First-principles data

Formula, Symmetry, System, Method, Remark, Result
A15 V3Pd, Pm-3n, "Nb substituting for Pd, 1 in 8", PBEsol, -, mean density of states in a window of roughly ±0.4 eV centred on EF 1.239 states/eV per atom
Ti3SiGe5, C2, -, r²SCAN, -, "mean density of states in a window of roughly ±0.4 eV centred on EF 0.414 states/eV per atom; E_mix (ref. TiSi2 and TiGe2, both P6222) 11.79 meV/atom"
Ga2CoIr, P4/mmm, -, PBEsol, -, magnetic moment per atom 0.06 μB/atom
W2NbS3Te3, Cm, "N_{S} center (site 2 of 3), 1 in 9", BEEF-vdW, doubtful: it includes the strain energy of another functional's geometry, ΔE_sub 1.49 eV
Pd4WV, P4/mmm, -, r²SCAN, -, unit-cell parameter a 2.739 Å; length of lattice vector c 11.75 Å; volumetric mass density 12.44 g/cc; mean nearest-neighbor separation 2.697 Å; avg. distance from W to its 12 NNs 2.746 Å
Y4CuIn, P21/m, "Sr substituting for Y (12-fold site), 1 in 16", PBEsol, -, mean density of states in a window of roughly ±0.4 eV centred on EF 1.052 states/eV per atom
Zr4GeC2As, P-6m2, -, r²SCAN, -, unit-cell parameter a 3.419 Å; length of lattice vector c 13.07 Å; volumetric mass density 6.730 g/cc; mean nearest-neighbor separation 2.459 Å; shortest nearest-neighbor distance 2.336 Å
ZnCd3Se4, P-43m, "neutral Zn-on-Cd antisite, 32-atom cell, from the pure elements", vdW-DF-cx, doubtful: it includes the strain energy of another functional's geometry, energy of formation -0.11 eV
SnGeTe3(010) surface, Ima2, 6.3 Å film, LDA, -, theoretical bandgap 0.00 eV
CoAsTe(001) surface, P2_13, 5.9 Å film, LDA, doubtful: it includes the strain energy of another functional's geometry, surface energy σ 0.99 J/m2
Y3Au2Zn, P4/mmm, -, r²SCAN, -, formation enthalpy -0.76 eV atom⁻¹
AlRu6Zr5, Immm, "neutral V_{Zr} center (site 1 of 3), 24-atom cell, from the pure elements", HSE06, doubtful: it includes the strain energy of another functional's geometry, energy of formation 5.87 eV